Computed values

1. GaIn$_{5}$Se$_{6}$ in Cm, 2D slab, N = 2 layers: HSE06@PBE (remark: doubtful) electron affinity 4.20 eV
2. SnSi$_{3}$Ge$_{4}$ in P$\bar{4}$3m, point defect $\mathrm{Sn_{Ge}}$ (q = 0), supercell size: 32 atoms: HSE06@PBE theoretical widest gap near the Fermi level 0.679 eV, theoretical gap between filled and empty levels 0.679 eV
3. Al$_{2}$InYO$_{6}$ in R32: SevenNet-l3i5 (machine-learned potential) formation energy -2.73 eV per atom
4. WHfTe$_{8}$ in P422, (100) surface, 19.4 Å thin film: PW91 work function 4.86 eV
5. Ag$_{3}$KSe$_{2}$ in C2/m, point defect $\mathrm{Va_{Se}}$ (q = 0) (site 2 of 2), supercell size: 36 atoms: PBE mean outward shift of the defect site's first shell of neighbours -0.542 Å, largest shift of a host atom 1.065 Å
6. 2H-AlN, (10$\bar{1}$0) surface, 8.1 Å thin film: PET-OMat-S (machine-learned potential) surface energy 2.14 J/m²
7. 15R-ZnS in R3m, P substituting for S (site 4 of 5), 1 in 20: r2SCAN substitution energy 2.58 eV
8. Nb2Se3 in P21/m, (010) surface, 3.4 Å film: r2SCAN electron affinity 4.66 eV